Simulation summary

1. In2GaBSb3P (Pmm2, no. 25): PBEsol+D3 density of states within about 0.4 eV of the Fermi level 0.071 states/eV per atom